Simulation summary

PBE+D3(BJ) gives AgSbPCl (Amm2) (at 1.5 GPa) a volume of 20.8 Å³ per atom.
DFT-PBE gives ordered Hf₀.₅Ti₀.₅O₂ (Pc, No. 7) (+2.4% uniaxial deformation along [010]) a volume of 11.1 Å³ per atom.